Calculated properties

At the r²SCAN level, interstitial H (charge 0; as H on metal; nearest metals Zn at 1.7 Å, Zn at 1.9 Å, In at 2.7 Å, Ga at 2.9 Å and Ga at 3.1 Å) in a-InGaZnO4 (cooling rate 270 K/ps) (remark: not checked against measurements; a learned potential made the glass; the structure isn't a minimum in HSE06; this form is never the stable one in HSE06) shows an rms width of the whole ESR spectrum from In, Ga and H hyperfine coupling of 13.5 mT, an overall ESR hyperfine broadening from In, Ga and H nuclei (standard deviation σ, single dominant nucleus excluded) of 7.3 mT and a spin-density participation ratio normalised to a cell of about 170 atoms of 0.066.